Calculations on GaInNAs (space group Pmn21, orthorhombic) with DFT (PBEsol) yield a softest optical mode frequency at q = 0 (negative if unstable) of 68.41 cm^-1.
Calculations on B1 cadmium selenide (+2.4% biaxial strain in the (110) plane) with PET-MAD-S 1.6 (machine-learned potential) yield a softest optical mode frequency at q = 0 (negative if unstable) of 57.43 cm^-1.
With HSE06 hybrid DFT, we obtain for ZrWCoSi2 (space group I-4m2) (-3% biaxial strain in the (110) plane) (remark: doubtful) a softest optical mode frequency at q = 0 (negative if unstable) of 123.5 cm^-1.
With r²SCAN+rVV10, we obtain for TiAg intermetallic (space group Pmma, orthorhombic) a magnetic moment of 0.6 Bohr magnetons per atom.